Calculated properties

## manganese cadmium oxide MnCd3O4 [Pmmm, orthorhombic]
r²SCAN results
lattice constant a: 3.260 Å
lattice constant b: 4.671 Å
lattice constant c: 6.575 Å
density: 7.565 g/cm³
mean distance to the nearest neighbour: 2.281 Å

## ordered Ga0.625In0.375Sb [P3m1, trigonal]
MACE-MPA-0 (machine-learned potential) results
remark: without LO-TO splitting
highest zone-center phonon frequency: 198 cm-1

## Hf2CN [Pmma, orthorhombic], using the Nb2CN cell parameters
rMS-RPBEl results
density of states within about 0.2 eV of the Fermi level: 0.264 states/eV per atom

## cesium cobalt phosphide CsCo2P2 [I4/mmm, tetragonal], uniaxially strained by +1.6% along [001], zero transverse strain
HSE results
lowest optical phonon at the zone centre (negative if imaginary): 68.12 cm⁻¹

## Cd2Zn2S3Se [Cmm2], +2.4% uniaxial strain along [010]
Stillinger-Weber (force field) results
energy relative to the unstrained cell: 4.245 meV/atom
uniaxial stress, positive in tension: 2.443 GPa

## Nb4GaC2P [P-6m2, hexagonal]
GGA-PBEsol results
formation energy: -0.76 eV/atom

## strontium palladium antimonide SrPdSb [P-6m2, hexagonal]
r2SCAN-L results
formation energy: -0.95 eV/atom

## ordered In0.6Ga0.4P0.8Sb0.2 [R3m, rhombohedral]
HSE results
formation energy: -0.28 eV/atom

## ThTeF2 [Pmmn], -2.4% uniaxial strain along [001]
r²SCAN results
remark: without LO-TO splitting
highest zone-center phonon frequency: 386 cm-1

## Al2Te2S [P1, triclinic]
GGA-PBEsol results
remark: doubtful
hole mass (harmonic mean over directions): 0.657 m_e

## FeAu intermetallic [P4/nmm, tetragonal]
HSE results
calculated band gap: 0.00 eV

## cadmium yttrium carbide CdY3C [Pm-3m, cubic], using the MgY3C cell parameters
HSE results
density of states within about 0.2 eV of the Fermi level: 1.058 states/eV per atom

## MgTl2SiTe4 [I-42m, tetragonal], uniaxially strained by +3% along [100], zero transverse strain
r²SCAN results
calculated band gap: 1.04 eV

## IrCuAl4 intermetallic [R-3m, rhombohedral]
r²SCAN results
density: 6.163 g/cm³
mean distance to the nearest neighbour: 2.511 Å
lattice constant a: 4.097 Å
lattice constant c: 20.23 Å
mean distance from the Ir site to its 8 nearest neighbours: 2.519 Å

## hafnium vanadium molybdenum oxide HfV2MoO6 [R3, rhombohedral]
r2SCAN+D3(BJ) results
remark: doubtful: the gap is so narrow that the bands may be inverted
hole mass (harmonic mean over directions): 4.465 m_e

## HgBeZn2S2Se2 [P2], +1.5% shear strain between [001] and [010]
PET-MAD-S 1.6 (machine-learned potential) results
remark: without LO-TO splitting
highest zone-center phonon frequency: 483 cm-1

## Ba2EuCaMg2 intermetallic [I4/mmm, tetragonal]
HSE results
remark: not the ground state
volume: 44.1 Å³/atom

## GaBP2 [P-4m2, tetragonal], +0.8% uniaxial strain parallel to [100]
HSEsol results
calculated band gap: 1.11 eV

## CsNaSeF6 [P312, trigonal]
GGA-PBEsol results
lowest optical phonon at the zone centre (negative if imaginary): 48.44 cm⁻¹
mean electronic relative permittivity: 2.145
long-wavelength refractive index (mean over directions): 1.464
birefringence (extraordinary less ordinary index): -0.003

## SnPbGe2Si8 [P1, triclinic]
PET-OMat-S (machine-learned potential) results
volume: 23.4 Å³/atom

## magnesium beryllium phosphide Mg2BeP2 [P3m1, trigonal]
MN15 results
calculated band gap: 3.02 eV

## ordered Sn0.75Ge0.25O [Pm, monoclinic]
r2SCAN+rVV10 results
formation energy: -1.28 eV/atom

## manganese zinc cobalt nitride MnZn6CoN2 [I4/mmm, tetragonal]
GGA-PBEsol results
remark: doubtful
density of states within about 0.4 eV of the Fermi level: 0.439 states/eV per atom
spin polarisation near the Fermi level: 6.42 %
shear modulus (Hill average): 27.19 GPa
Young's modulus (Hill average): 75.56 GPa
highest zone-centre vibration of the computed cell: 810.4 cm⁻¹
largest spin moment on one atom: 1.828 μB

## half-Heusler MgPtSb [F-43m, cubic]
PET-OMAD-S (machine-learned potential) results
volume: 20.6 Å³/atom

## hafnium nickel silicide Hf4NiSi [I422, tetragonal]
MACE-MPA-0 (machine-learned potential) results
bulk modulus: 140 GPa

## HgSbAs [R3m, rhombohedral]
HSE results
calculated band gap: 0.00 eV

## CaTi2Ga4 intermetallic [I4/mmm, tetragonal]
r²SCAN results
phonon-limited resistivity at 300 K: 49.5 μΩ cm

## CaMgAgY intermetallic [F-43m, cubic]
HSE results
elastic constant C44: 26.85 GPa
Poisson's ratio (Hill average): 0.292
longitudinal speed of sound in a polycrystal: 4.035 km/s
transverse speed of sound in a polycrystal: 2.187 km/s
elastic Debye temperature: 242.7 K

## Hf2Ru [P4/mmm]
optB86b-vdW results
formation energy: -0.51 eV/atom

## Sr2Cu2HgO2Se2 [I4/mmm]
r2SCAN+rVV10 results
formation energy: -1.28 eV/atom

## TiPdZn2 intermetallic [Imm2, orthorhombic]
r²SCAN results
density of states within about 0.4 eV of the Fermi level: 0.463 states/eV per atom

## cesium telluride Cs2Te5 [C2/m, monoclinic]
GGA-PBEsol results
formation energy: -0.56 eV/atom